First-principles data

We ran DFT (r2SCAN) on V_GaH_2 near the interface of amorphous SiO₂ on amorphous InGaZnO₄ (at a depth of 2.6 Å in amorphous InGaZnO₄ from interface 1) (remark: one site in one model; the glass itself may hold the carrier; includes a wider rearrangement of the stack; the same calculation in HSE06 missed its lab check) and found that its transition level above valence band of amorphous InGaZnO4 (+1/-1) is 0.37 eV.